PdP2S6 (C2), sheet, 1 layer | rVV10 | E_vac − E_CBM: 5.58 eV
Ag2InNiF8 (P2/m, #10), neutral V_F (next to 1 In), 24-atom supercell | HSE06 | total spin magnetic moment of the cell: 3 μB | largest on-site spin moment: 1.767 μB
Ga4BP4Sb (R3m, #160), (11-20) face, 3.8 Å thick film | r²SCAN+D4 | E_vac − E_CBM: 3.91 eV
Ba6PtSb2 (P31m), Pb substituting for Sb, 1 in 6 | HSE06 | D(E) averaged from about 0.4 eV below to about 0.4 eV above E_F: 0.711 states/eV per atom
Sr2Mg2GaSn (Pmc21, #26) | PET-OMat-S (machine-learned potential) | shear modulus (VRH average): 19.70 GPa | Hill Young's modulus E_H: 49.22 GPa | highest Gamma-point phonon wavenumber of the calculated cell: 217.8 cm-1 | ΔH_mix relative to SrMgSn (Pnma) and SrMgGa (Pnma): 7.783 meV atom⁻¹ | Poisson's ratio (Voigt–Reuss–Hill average): 0.249 | speed of sound (longitudinal, polycrystalline): 3.874 km/s
In3GaAl2N6 (C2, #5), (100) face, 9.9 Å thick film | r²SCAN+D3(BJ) | IP: 5.35 eV
rock-salt NbC, Sb_Nb, 1 in every 16 substituted | TM (remark: doubtful: it includes the strain energy of another functional's geometry) | energy of substitution: 5.54 eV
wolframite-type ScTaO4, Ag_Sc, doped with 25% silver | PBEsol | total spin magnetic moment of the cell: 1.996 μB | largest on-site spin moment: 0.750 μB
Ca3Ga2O6 (I4/mmm, #139), N_O (2-fold site), doped with 4.17% nitrogen | TM | total spin magnetic moment of the cell: 1 μB | largest on-site spin moment: 0.516 μB
NaSnF2Cl (P21/m, #11), (001) face, 7.7 Å thick film | r2SCAN | calculated direct gap E_g,dir: 4.349 eV
Ba6Pd2Zn (P-31m, #162), (11-20) face, 15.7 Å thick film | PBEsol | specific surface energy: 0.50 J m⁻²
AuInBi (P3m1, #156), neutral Au_Bi (next to 4 Au, 3 Bi and 3 In), 36-atom supercell | PBEsol | D(E) averaged from about 0.4 eV below to about 0.4 eV above E_F: 0.389 states/eV per atom
Rb2PdH4 (I4/mmm, #139), (100) face, 6.0 Å thick film | PBEsol | E_vac − E_CBM: 1.58 eV
Zr2FeNi9 (P4/mmm), neutral Ni vacancy (site 1 of 4), 48-atom cell, from the pure elements | PET-OMat-S (machine-learned potential) | defect formation energy: 1.92 eV
Ti2Co3Si (P63/mmc, #194) | HSE06 | D(E) averaged from about 0.4 eV below to about 0.4 eV above E_F: 0.587 states/eV per atom
HfZrTa4 (F-43m, #216), neutral V_Ta, 24-atom supercell | BEEF-vdW | D(E) averaged from about 0.4 eV below to about 0.4 eV above E_F: 1.374 states/eV per atom